First-principles data

Calculations on Ba1 Cu1 Zr1 (#129) (lattice fixed to that of BaZrPt) with PBEsol yield a density of states N(E) averaged over approximately E_F ± 0.2 eV of 1.219 states/eV per atom, a free-carrier plasma energy averaged over all directions of 3.281 eV, an in-plane Drude plasma frequency of 3.627 eV, a direction-averaged ρλ of 13.17 10⁻¹⁶ Ω m², a product of resistivity and electron mean free path in the ab plane of 10.76 10⁻¹⁶ Ω m² and a ρλ along the c-axis of 23.92 10⁻¹⁶ Ω m².
Calculations on CsCl-type TiRu with HSE06 yield a density of states N(E) averaged over approximately E_F ± 0.2 eV of 0.149 states/eV per atom.
Calculations on Nb1 W4 Zr1 (#216) with HISS yield a density of states N(E) averaged over approximately E_F ± 0.2 eV of 0.339 states/eV per atom.
Calculations on Cr1 Ta2 (#129) with GAM yield a density of states N(E) averaged over approximately E_F ± 0.2 eV of 1.057 states/eV per atom, a G_VRH of 75.04 GPa, a modulus of elasticity (Hill average) of 200.8 GPa, an elastic stiffness constant C11 of 303.3 GPa, an elastic stiffness constant C12 of 154.3 GPa and an elastic stiffness constant C13 of 167.6 GPa.
With r2SCAN+SOC, we obtain for Pt2 Y1 Zn3 (#44) a density of states N(E) averaged over approximately E_F ± 0.2 eV of 0.335 states/eV per atom.
With PBEsol+SOC, we obtain for Ni7Al (I4/mmm) (-1.5% biaxial strain in the (100) plane) a density of states N(E) averaged over approximately E_F ± 0.2 eV of 1.300 states/eV per atom, a maximum local spin moment of 0.454 μ_B and a maximum absolute m_orb over all atomic sites of 0.037 μ_B.
Calculations on Ag3 Cu1 In2 (#6) ([001]–[010] shear strain: +2.25%) with HISS yield a density of states N(E) averaged over approximately E_F ± 0.2 eV of 0.218 states/eV per atom, a strain energy per atom of 1.066 meV/atom and a shear component of the stress tensor of 0.751 GPa.
With PBEsol, we obtain for SrAgLaIn (P4mm) (on the lattice of SrMgLaIn) a density of states N(E) averaged over approximately E_F ± 0.2 eV of 0.831 states/eV per atom, a free-carrier plasma energy averaged over all directions of 2.970 eV, an in-plane Drude plasma frequency of 3.336 eV, a c-axis Drude plasma frequency of 2.052 eV, a direction-averaged ρλ of 19.18 10⁻¹⁶ Ω m² and a product of resistivity and electron mean free path in the ab plane of 15.26 10⁻¹⁶ Ω m².
Calculations on Al2 Lu6 O1 (#225) with HSE03 yield a density of states N(E) averaged over approximately E_F ± 0.2 eV of 0.721 states/eV per atom, a G_VRH of 46.18 GPa, a modulus of elasticity (Hill average) of 113.2 GPa, an elastic stiffness constant C11 of 114.7 GPa, an elastic stiffness constant C12 of 45.79 GPa and an elastic stiffness constant C44 of 56.19 GPa.
Calculations on Al1 Ga1 In2 N3 Sb1 (#8) with TPSS (remark: doubtful) yield a density of states N(E) averaged over approximately E_F ± 0.2 eV of 0.243 states/eV per atom.
Calculations on Y3Zn2Ga (P-3m1) with r2SCAN+SOC yield a density of states N(E) averaged over approximately E_F ± 0.2 eV of 0.729 states/eV per atom.
Calculations on Mn3 Mo1 (#71) (ε_biax = -2.4% in the (001) plane) with optB86b-vdW yield a density of states N(E) averaged over approximately E_F ± 0.2 eV of 1.528 states/eV per atom, an average v_F of 2.293 10⁵ m/s, a spin polarization near the Fermi level of 47.62 % and a maximum local spin moment of 1.405 μ_B.
Calculations on Ge1 Ti3 Zn2 (#123) with HSE06 yield a density of states N(E) averaged over approximately E_F ± 0.2 eV of 0.501 states/eV per atom, a spin polarization near the Fermi level of -1.82 % and a maximum local spin moment of 0.930 μ_B.
Calculations on Hf3Pb (Cmcm) with r²SCAN yield a density of states N(E) averaged over approximately E_F ± 0.2 eV of 0.737 states/eV per atom.
Calculations on Mo3 V4 (#166) with WC yield a density of states N(E) averaged over approximately E_F ± 0.2 eV of 0.872 states/eV per atom.
Calculations on Pd1 Ti2 Zr1 (#123) with HSE06 yield a density of states N(E) averaged over approximately E_F ± 0.2 eV of 0.852 states/eV per atom and an average v_F of 3.376 10⁵ m/s.
With HISS, we obtain for Nb1 Ru1 Ta1 (#107) a density of states N(E) averaged over approximately E_F ± 0.2 eV of 0.466 states/eV per atom and an average v_F of 5.628 10⁵ m/s.
With HSE06+D3(BJ), we obtain for phosphorus (#10) (+1% [010] uniaxial strain, lateral dimensions fixed) a density of states N(E) averaged over approximately E_F ± 0.2 eV of 0.002 states/eV per atom, a strain energy per atom of 1.280 meV/atom and a uniaxial stress σ (positive in tension) of 2.248 GPa.
With rMS-RPBEl, we obtain for Hg4 S1 Se1 Te2 (#160) (lattice fixed to that of Cd₄SSeTe₂) a density of states N(E) averaged over approximately E_F ± 0.2 eV of 0.055 states/eV per atom.
Calculations on Al3 Cu1 (#11) with r²SCAN yield a density of states N(E) averaged over approximately E_F ± 0.2 eV of 0.314 states/eV per atom.
Calculations on Al6 Y1 Zr1 (#187) with PBEsol+SOC yield a density of states N(E) averaged over approximately E_F ± 0.2 eV of 0.214 states/eV per atom.
With PBEsol, we obtain for Sn2Pb3Si3 (Cmm2) a density of states N(E) averaged over approximately E_F ± 0.2 eV of 0.186 states/eV per atom.
With r2SCAN+SOC, we obtain for Sc2Zn3Ge (R-3m) a density of states N(E) averaged over approximately E_F ± 0.2 eV of 0.614 states/eV per atom.
With vdW-DF3-opt2, we obtain for C1 Ta2 Te2 (#166) (lattice fixed to that of Ta₂CSe₂) a density of states N(E) averaged over approximately E_F ± 0.2 eV of 0.229 states/eV per atom.
With r²SCAN, we obtain for VWGe (P-62m) a density of states N(E) averaged over approximately E_F ± 0.2 eV of 0.513 states/eV per atom.
With AM05, we obtain for ordered Sn₀.₂₅Si₀.₇₅ (#63) (ε_biax = -2% in the (001) plane) a density of states N(E) averaged over approximately E_F ± 0.2 eV of 0.113 states/eV per atom.
With r2SCAN-L, we obtain for Hf2 Te6 Ti1 (#164) (ε_biax = +2% in the (0001) plane) a density of states N(E) averaged over approximately E_F ± 0.2 eV of 0.294 states/eV per atom.
With r²SCAN, we obtain for Ga5 N3 Sb2 (#160) a density of states N(E) averaged over approximately E_F ± 0.2 eV of 0.213 states/eV per atom.
Calculations on As1 Ga2 In1 N2 (#156) with r²SCAN yield a density of states N(E) averaged over approximately E_F ± 0.2 eV of 0.087 states/eV per atom, a free-carrier plasma energy averaged over all directions of 2.141 eV, an in-plane Drude plasma frequency of 2.431 eV, a c-axis Drude plasma frequency of 1.391 eV, a direction-averaged ρλ of 61.79 10⁻¹⁶ Ω m² and a product of resistivity and electron mean free path in the ab plane of 49.22 10⁻¹⁶ Ω m².
With PBEsol, we obtain for Ba2MgCd3Ge4 (C222) (+1% biaxial strain in the (001) plane) (remark: doubtful) a density of states N(E) averaged over approximately E_F ± 0.2 eV of 0.408 states/eV per atom.
With OFR2, we obtain for Ba1 Ga2 In2 (#139) (+3.6% equibiaxial strain in (110), other strain components zero) a density of states N(E) averaged over approximately E_F ± 0.2 eV of 0.276 states/eV per atom, a strain energy per atom of 21.21 meV/atom and an average in-plane stress (σ_xx + σ_yy)/2 (tensile > 0) of 3.543 GPa.
Calculations on N3 Zr4 (#65) with rMS-RPBEl yield a density of states N(E) averaged over approximately E_F ± 0.2 eV of 0.377 states/eV per atom.